Crystal & System & Method & Remark & Result \\
\hline
H + P system (two neutral atoms in free space) & lowest-energy electronic solution found, vs. two non-interacting atoms & scalar-relativistic PBE0 & not checked against measurements & interaction energy (0.25 Å apart) 252.4 eV; interaction energy (0.3 Å apart) 178.5 eV; interaction energy (0.35 Å apart) 132.3 eV; interaction energy (0.4 Å apart) 100.7 eV; interaction energy (0.45 Å apart) 77.50 eV; interaction energy (0.5 Å apart) 59.76 eV \\
an isolated pair of neutral Ni and I atoms & lowest electronic state found, relative to the separate atoms & scalar-relativistic ωB97M-V & not checked against measurements & interaction energy (0.7 Å apart) 689.3 eV; interaction energy (0.8 Å apart) 422.2 eV; interaction energy (0.9 Å apart) 258.4 eV; interaction energy (1 Å apart) 157.0 eV; interaction energy (1.1 Å apart) 96.77 eV; interaction energy (1.2 Å apart) 60.87 eV \\
Al + W system (two neutral atoms in free space) & lowest-energy electronic solution found, vs. two non-interacting atoms & scalar-relativistic ωB97M-V & not checked against measurements; lacks spin-orbit coupling, which matters here & interaction energy (0.9 Å apart) 178.1 eV; interaction energy (1 Å apart) 115.0 eV; interaction energy (1.1 Å apart) 73.98 eV; interaction energy (1.2 Å apart) 47.54 eV; interaction energy (1.3 Å apart) 30.83 eV; interaction energy (1.4 Å apart) 20.21 eV \\
Cr + Fe system (two neutral atoms in free space) & lowest-energy electronic solution found, vs. two non-interacting atoms & scalar-relativistic ωB97M-V & not checked against measurements & interaction energy (1.8 Å apart) 1.085 eV; interaction energy (2 Å apart) 0.085 eV \\
an isolated pair of neutral C and Os atoms & lowest electronic state found, relative to the separate atoms & scalar-relativistic CCSD(T) & not checked against measurements & interaction energy (0.5 Å apart) 691.3 eV; interaction energy (0.6 Å apart) 382.7 eV \\
Sc + Ag system (two neutral atoms in free space) & lowest-energy electronic solution found, vs. two non-interacting atoms & scalar-relativistic Hartree-Fock & not checked against measurements & interaction energy (2 Å apart) 2.894 eV; interaction energy (2.2 Å apart) 1.212 eV; interaction energy (2.4 Å apart) 0.287 eV \\
F + Br system (two neutral atoms in free space) & lowest-energy electronic solution found, vs. two non-interacting atoms & scalar-relativistic ωB97M-V & not checked against measurements & interaction energy (0.15 Å apart) 10465.9 eV; interaction energy (0.2 Å apart) 6062.0 eV; interaction energy (0.25 Å apart) 3888.7 eV; interaction energy (0.3 Å apart) 2562.5 eV; interaction energy (0.35 Å apart) 1740.7 eV; interaction energy (0.4 Å apart) 1219.2 eV \\
Mn + Cu system (two neutral atoms in free space) & lowest-energy electronic solution found, vs. two non-interacting atoms & scalar-relativistic r2SCAN & not checked against measurements & interaction energy (2 Å apart) -1.269 eV; interaction energy (2.2 Å apart) -1.743 eV \\
Ne + Pd system (two neutral atoms in free space) & lowest-energy electronic solution found, vs. two non-interacting atoms & scalar-relativistic LDA & not checked against measurements & interaction energy (0.2 Å apart) 8564.0 eV; interaction energy (0.25 Å apart) 5270.3 eV; interaction energy (0.3 Å apart) 3434.4 eV; interaction energy (0.35 Å apart) 2361.3 eV; interaction energy (0.4 Å apart) 1693.6 eV; interaction energy (0.45 Å apart) 1236.5 eV \\
Ge + Ba system (two neutral atoms in free space) & lowest-energy electronic solution found, vs. two non-interacting atoms & scalar-relativistic LDA & not checked against measurements & interaction energy (0.3 Å apart) 10409.9 eV; interaction energy (0.35 Å apart) 7054.7 eV; interaction energy (0.4 Å apart) 4898.7 eV; interaction energy (0.45 Å apart) 3438.8 eV; interaction energy (0.5 Å apart) 2494.4 eV; interaction energy (0.6 Å apart) 1409.0 eV \\
Be + C system (two neutral atoms in free space) & lowest-energy electronic solution found, vs. two non-interacting atoms & scalar-relativistic Hartree-Fock & not checked against measurements & interaction energy (0.05 Å apart) 5148.6 eV; interaction energy (0.07 Å apart) 3322.7 eV; interaction energy (0.1 Å apart) 2029.4 eV; interaction energy (0.125 Å apart) 1461.3 eV; interaction energy (0.15 Å apart) 1098.4 eV; interaction energy (0.2 Å apart) 667.2 eV \\
Co + Pd system (two neutral atoms in free space) & lowest-energy electronic solution found, vs. two non-interacting atoms & scalar-relativistic r2SCAN & not checked against measurements; r2SCAN's free Co atom has a configuration that isn't the lowest in CCSD(T) & interaction energy (0.9 Å apart) 193.1 eV; interaction energy (1 Å apart) 118.7 eV; interaction energy (1.1 Å apart) 73.38 eV; interaction energy (1.2 Å apart) 45.00 eV; interaction energy (1.3 Å apart) 27.24 eV; interaction energy (1.4 Å apart) 16.13 eV \\
B + N system (two neutral atoms in free space) & lowest-energy electronic solution found, vs. two non-interacting atoms & scalar-relativistic MP2 & not checked against measurements & interaction energy (0.7 Å apart) 35.51 eV; interaction energy (0.8 Å apart) 16.74 eV; interaction energy (0.9 Å apart) 6.011 eV; interaction energy (1 Å apart) 0.196 eV \\
B + Cu system (two neutral atoms in free space) & lowest-energy electronic solution found, vs. two non-interacting atoms & scalar-relativistic ωB97M-V & not checked against measurements & interaction energy (0.8 Å apart) 53.16 eV; interaction energy (0.9 Å apart) 31.48 eV; interaction energy (1 Å apart) 18.94 eV; interaction energy (1.1 Å apart) 11.22 eV; interaction energy (1.2 Å apart) 6.283 eV; interaction energy (1.3 Å apart) 2.949 eV \\
Ni + Pt system (two neutral atoms in free space) & lowest-energy electronic solution found, vs. two non-interacting atoms & scalar-relativistic ωB97M-V & not checked against measurements & interaction energy (0.8 Å apart) 431.0 eV; interaction energy (0.9 Å apart) 255.0 eV \\
S + V system (two neutral atoms in free space) & lowest-energy electronic solution found, vs. two non-interacting atoms & scalar-relativistic r2SCAN & not checked against measurements & interaction energy (0.2 Å apart) 7154.8 eV; interaction energy (0.25 Å apart) 4594.9 eV; interaction energy (0.3 Å apart) 3043.5 eV; interaction energy (0.35 Å apart) 2069.5 eV; interaction energy (0.4 Å apart) 1459.6 eV; interaction energy (0.45 Å apart) 1063.7 eV \\
an isolated pair of neutral Ag and Os atoms & lowest electronic state found, relative to the separate atoms & scalar-relativistic Hartree-Fock & not checked against measurements; lacks spin-orbit coupling, which matters here & interaction energy (1.1 Å apart) 165.1 eV; interaction energy (1.2 Å apart) 106.5 eV; interaction energy (1.3 Å apart) 70.26 eV; interaction energy (1.4 Å apart) 47.02 eV; interaction energy (1.5 Å apart) 31.84 eV; interaction energy (1.6 Å apart) 21.96 eV \\
Ti + Pd system (two neutral atoms in free space) & lowest-energy electronic solution found, vs. two non-interacting atoms & scalar-relativistic r2SCAN & not checked against measurements; r2SCAN's free Ti atom has a configuration that isn't the lowest in CCSD(T) & interaction energy (0.9 Å apart) 183.4 eV; interaction energy (1 Å apart) 111.6 eV; interaction energy (1.1 Å apart) 68.36 eV; interaction energy (1.2 Å apart) 41.17 eV; interaction energy (1.3 Å apart) 24.03 eV; interaction energy (1.4 Å apart) 13.23 eV \\
an isolated pair of neutral Be and Tc atoms & lowest electronic state found, relative to the separate atoms & scalar-relativistic Hartree-Fock & not checked against measurements & interaction energy (1.4 Å apart) 6.527 eV; interaction energy (1.5 Å apart) 4.638 eV; interaction energy (1.6 Å apart) 3.356 eV; interaction energy (1.8 Å apart) 1.852 eV; interaction energy (2 Å apart) 0.873 eV \\
C + Ta system (two neutral atoms in free space) & lowest-energy electronic solution found, vs. two non-interacting atoms & scalar-relativistic Hartree-Fock & not checked against measurements & interaction energy (0.5 Å apart) 668.7 eV; interaction energy (0.6 Å apart) 372.8 eV; interaction energy (0.7 Å apart) 213.9 eV \\
Pt + Au system (two neutral atoms in free space) & lowest-energy electronic solution found, vs. two non-interacting atoms & scalar-relativistic CCSD(T) & not checked against measurements; lacks spin-orbit coupling, which matters here & interaction energy (1.2 Å apart) 140.3 eV; interaction energy (1.3 Å apart) 90.40 eV; interaction energy (1.4 Å apart) 57.57 eV; interaction energy (1.5 Å apart) 36.18 eV; interaction energy (1.6 Å apart) 22.28 eV; interaction energy (1.8 Å apart) 7.208 eV \\
Ca + Bi system (two neutral atoms in free space) & lowest-energy electronic solution found, vs. two non-interacting atoms & scalar-relativistic r2SCAN & not checked against measurements & interaction energy (0.3 Å apart) 9457.5 eV; interaction energy (0.35 Å apart) 6368.3 eV; interaction energy (0.4 Å apart) 4396.4 eV; interaction energy (0.45 Å apart) 3122.1 eV; interaction energy (0.5 Å apart) 2285.5 eV; interaction energy (0.6 Å apart) 1302.5 eV \\
an isolated pair of neutral Si and In atoms & lowest electronic state found, relative to the separate atoms & scalar-relativistic CCSD(T) & not checked against measurements & interaction energy (0.7 Å apart) 461.6 eV; interaction energy (0.8 Å apart) 285.1 eV; interaction energy (0.9 Å apart) 174.7 eV; interaction energy (1 Å apart) 109.0 eV; interaction energy (1.1 Å apart) 69.86 eV; interaction energy (1.2 Å apart) 45.84 eV \\
I + Hg system (two neutral atoms in free space) & lowest-energy electronic solution found, vs. two non-interacting atoms & scalar-relativistic PBE0 & not checked against measurements & interaction energy (0.9 Å apart) 571.0 eV; interaction energy (1 Å apart) 362.3 eV; interaction energy (1.1 Å apart) 231.4 eV; interaction energy (1.2 Å apart) 149.2 eV; interaction energy (1.3 Å apart) 97.15 eV; interaction energy (1.4 Å apart) 63.81 eV \\
C + Y system (two neutral atoms in free space) & lowest-energy electronic solution found, vs. two non-interacting atoms & scalar-relativistic r2SCAN & not checked against measurements & interaction energy (0.125 Å apart) 10892.0 eV; interaction energy (0.15 Å apart) 7856.3 eV; interaction energy (0.2 Å apart) 4570.3 eV; interaction energy (0.25 Å apart) 2964.1 eV; interaction energy (0.3 Å apart) 1998.5 eV; interaction energy (0.35 Å apart) 1372.8 eV \\
an isolated pair of neutral Ga and Y atoms & lowest electronic state found, relative to the separate atoms & scalar-relativistic PBE0 & not checked against measurements & interaction energy (0.7 Å apart) 586.5 eV; interaction energy (0.8 Å apart) 345.3 eV; interaction energy (0.9 Å apart) 215.5 eV; interaction energy (1 Å apart) 139.5 eV; interaction energy (1.1 Å apart) 91.91 eV; interaction energy (1.2 Å apart) 60.97 eV \\
Te + Pb system (two neutral atoms in free space) & lowest-energy electronic solution found, vs. two non-interacting atoms & scalar-relativistic MP2 & not checked against measurements & interaction energy (0.9 Å apart) 592.5 eV; interaction energy (1 Å apart) 375.1 eV; interaction energy (1.1 Å apart) 239.1 eV \\
an isolated pair of neutral Nb and Rh atoms & lowest electronic state found, relative to the separate atoms & scalar-relativistic MP2 & not checked against measurements & interaction energy (0.45 Å apart) 3678.2 eV; interaction energy (0.5 Å apart) 2666.7 eV; interaction energy (0.6 Å apart) 1513.4 eV; interaction energy (0.7 Å apart) 898.8 eV; interaction energy (0.8 Å apart) 527.9 eV; interaction energy (0.9 Å apart) 307.3 eV \\
S + Ca system (two neutral atoms in free space) & lowest-energy electronic solution found, vs. two non-interacting atoms & scalar-relativistic ωB97M-V & not checked against measurements & interaction energy (1.6 Å apart) 5.715 eV; interaction energy (1.8 Å apart) 0.157 eV; interaction energy (2 Å apart) -2.460 eV \\
an isolated pair of neutral He and V atoms & lowest electronic state found, relative to the separate atoms & scalar-relativistic r2SCAN & not checked against measurements & interaction energy (0.25 Å apart) 730.6 eV; interaction energy (0.3 Å apart) 489.9 eV; interaction energy (0.35 Å apart) 337.3 eV; interaction energy (0.4 Å apart) 238.4 eV \\
Tc + Os system (two neutral atoms in free space) & lowest-energy electronic solution found, vs. two non-interacting atoms & scalar-relativistic MP2 & not checked against measurements; lacks spin-orbit coupling, which matters here & interaction energy (1.2 Å apart) 81.14 eV; interaction energy (1.3 Å apart) 45.60 eV; interaction energy (1.4 Å apart) 23.85 eV; interaction energy (2 Å apart) -3.486 eV \\
V + Os system (two neutral atoms in free space) & lowest-energy electronic solution found, vs. two non-interacting atoms & scalar-relativistic CCSD(T) & not checked against measurements; lacks spin-orbit coupling, which matters here & interaction energy (1.6 Å apart) -0.834 eV \\